dehydrated amorphous SiO2 with 1.4 free OH groups per nm² and strained, exposed Si atoms, reaction B2H6 → B2H5* + H* (in which further bonds part too, opening one of the surface's Si-O bonds), at a gas pressure of 10 Pa, in a 1.45 nm² simulation cell
functional: transition-state theory on r2SCAN+rVV10
remark: this method missed its lab check on sticking probabilities; one patch of a glass that a learned potential made; other bonds change too; the product can fall back, so it assumes a further step that takes 1 s; the slab has a lower form
log10 of the site-normalized net reaction rate in s⁻¹ at 150 °C, with competing channels neglected: -1.6
log10 of the site-normalized net reaction rate in s⁻¹ at 250 °C, with competing channels neglected: -1.1
log10 of the site-normalized net reaction rate in s⁻¹ at 350 °C, with competing channels neglected: -0.8
log10 of the site-normalized net reaction rate in s⁻¹ at 450 °C, with competing channels neglected: -1.9

amorphous Si3N4 with 4.3 NH2 and 4.3 NH per nm², reaction [C5H7O2]* + Hf(OtBu)4 → OtBu* + [C5H7O2]Hf(OtBu)3 (Hf(OtBu)4 = tetrakis(tert-butoxo)hafnium) at a full inhibitor layer of acetylacetone (enol) (bound by Hacac + NH2* → C5H7O2* + NH3; 3.4 per nm²), 1.16 nm² cell, gas at 10 Pa
functional: transition-state theory on optB88-vdW//r2SCAN+rVV10
remark: not checked against measurements; crowded by its periodic images; from a constrained structure, not a true saddle; its edge-sharing tetrahedra may be unusually reactive; one patch of a glass that a learned potential made; the final products' energy is unknown; the slab has a lower form; with estimated vibrations
log10 of the site-normalized net reaction rate in s⁻¹ at 150 °C, with competing channels neglected: -76.9
log10 of the site-normalized net reaction rate in s⁻¹ at 250 °C, with competing channels neglected: -63.5
log10 of the site-normalized net reaction rate in s⁻¹ at 350 °C, with competing channels neglected: -54.4

bare Ru(0001), reaction [C4H10O3P]H* + MoO2Cl2 → [C4H10O3P]MoOCl2(OH)* at a full inhibitor layer of butylphosphonic acid (bound by BuPO3H2 → PC4H10O3* + ½ H2; 5.7 per nm²), 1.57 nm² cell, gas at 10 Pa
functional: transition-state theory on rev-vdW-DF2//r2SCAN+rVV10
remark: not checked against measurements; a chelated product may be lower; a product has no bond to the surface, and might desorb; an inhibitor lifts off the surface, over an unknown barrier; an unconfirmed saddle; its electronic state is in doubt; the adsorbed precursor is ionized, so this holds only at about one per cell; the product can fall back, so it assumes a further step that takes 1 s; the reference layer relaxed to a lower form; with estimated vibrations
log10 of the site-normalized net reaction rate in s⁻¹ at 250 °C, with competing channels neglected: -14.7
log10 of the site-normalized net reaction rate in s⁻¹ at 400 °C, with competing channels neglected: -14.4
log10 of the site-normalized net reaction rate in s⁻¹ at 550 °C, with competing channels neglected: -14.3

amorphous HfO2 film surface with an areal OH density of 6.7/nm², reaction Ru(PhEt)(Et-chd) → Ru(PhEt)* + Et-chd (Ru(PhEt)(Et-chd) = (1-ethyl-1,4-cyclohexadiene)(ethylbenzene)ruthenium), at a gas pressure of 10 Pa, in a 1.19 nm² simulation cell
functional: transition-state theory on rev-vdW-DF2//r2SCAN+rVV10
remark: this method missed its lab check on sticking probabilities; a higher saddle may lie on the way; a lower path may exist; a structure isn't fully relaxed; crowded by its periodic images; one patch of a glass that a learned potential made; the saddle may be that of another motion; with estimated vibrations
log10 of the site-normalized net reaction rate in s⁻¹ at 150 °C, with competing channels neglected: -22.2
log10 of the site-normalized net reaction rate in s⁻¹ at 250 °C, with competing channels neglected: -18.5
log10 of the site-normalized net reaction rate in s⁻¹ at 350 °C, with competing channels neglected: -16.0
log10 of the site-normalized net reaction rate in s⁻¹ at 450 °C, with competing channels neglected: -14.1

amorphous Al2O3 with 7.2 OH per nm², reaction O-H* + MoF6 → O-MoF5* + HF at a full inhibitor layer of acetic acid (bound by AcOH + OH* → C2H3O2* + H2O; 5.4 per nm²), less one molecule per cell,, 1.11 nm² cell, gas at 10 Pa
functional: transition-state theory on HSE06-D3(BJ)//r2SCAN+rVV10
remark: not checked against measurements; one patch of a glass that a learned potential made; the reference layer relaxed to a lower form; the slab has a lower form; with estimated vibrations
log10 of the site-normalized net reaction rate in s⁻¹ at 250 °C, with competing channels neglected: -15.0
log10 of the site-normalized net reaction rate in s⁻¹ at 400 °C, with competing channels neglected: -11.9
log10 of the site-normalized net reaction rate in s⁻¹ at 550 °C, with competing channels neglected: -9.9

pristine W(110), reaction [C4H10O3P]* + Mo(CO)6 → [C4H10O3P]Mo(CO)5* + CO at a full inhibitor layer of butylphosphonic acid (bound by BuPO3H2 → PC4H10O3* + ½ H2; 5.4 per nm²), less one molecule per cell,, at a gas pressure of 10 Pa, in a 1.48 nm² simulation cell
functional: transition-state theory on r2SCAN+rVV10
remark: not checked against measurements; a higher saddle may lie on the way; from a constrained structure, not a true saddle; the reference layer relaxed to a lower form; the separated products may be too high; with estimated vibrations
log10 of the site-normalized net reaction rate in s⁻¹ at 150 °C, with competing channels neglected: -19.2
log10 of the site-normalized net reaction rate in s⁻¹ at 250 °C, with competing channels neglected: -16.0
log10 of the site-normalized net reaction rate in s⁻¹ at 350 °C, with competing channels neglected: -13.8